DFT results

| Crystal | Symmetry | Method | Result |
|---|---|---|---|
| LiInSiO4 | Pnma | DFT-r2SCAN | elastic constant C11 200 GPa; elastic constant C12 74.3 GPa; elastic constant C13 63.8 GPa; elastic constant C22 210 GPa; elastic constant C23 56.3 GPa; elastic constant C33 213 GPa |
| SrLaAg2Ge2 (strontium lanthanum silver germanide) | P-3m1 | DFT-r2SCAN | magnitude of the La quadrupole coupling constant 9.94 MHz; maximum lanthanum nuclear quadrupole resonance (NQR) frequency 2.13 MHz; Ag-site V_zz 14.6 ×10²¹ V/m²; quadrupole asymmetry parameter for silver 0.00; Ge-site V_zz -4.45 ×10²¹ V/m²; quadrupole asymmetry parameter for germanium 0.00 |